DFT results

Formula  Space group  System  Theory  Remark  Result
(110)-stacked superlattice of perovskite-structured SrTiO₃ and LaAlO₃  -  2 and 2 cation planes in turn, stress-free, space group P2/m, pseudocubic axes a ≤ b, single domain at 0 K and fixed strain  r²SCAN+rVV10 with PBEsol's Born charges and ε∞  this method missed its lab check; omits the quantum motion that keeps real SrTiO3 non-polar  out-of-plane ε_r between E = ±1 MV/cm 47.0; induced polarization perpendicular to the layers at E = 1 MV/cm 4.07 μC/cm²; stored energy density at an out-of-plane field of 1 MV/cm 2.03 J/cm³
a-Al₂O₃ (7.2 OH/nm²)  -  reaction [C2H5S2]* + MoO2Cl2 → Cl* + [C2H5S2]MoO2Cl at a full inhibitor layer of 1,2-ethanedithiol (bound by ethanedithiol + OH* → C2H5S2* + H2O; 2.7 per nm²), 1.11 nm² periodic slab model  ωB97M-V//r²SCAN+rVV10  not checked against measurements; in the adsorbed product the ligand only bridges to the surface; one patch of a glass that a learned potential made; the slab has a lower form  reaction energy with the products still adsorbed, referenced to the separated reactants -1.38 eV
wurtzite GaN with Hf on 12.5% of the cation sites and compensating vacancies on 4.17% of the cation sites  -  stress-free, one quasi-random Ga40Hf6N48 cell  r²SCAN+rVV10  -  volume per cation 23.38 Å³; axial ratio c/a 1.593; average internal parameter u 0.3875
Al5W  P6322, hexagonal  Al-site Cl, 2b sublattice of Al  LAK + defect scattering theory  not checked against measurements; only the initial slope, as a whole at.% may add far less  direction-averaged residual resistivity per atomic percent in the dilute limit 15.6 μΩ cm per at.%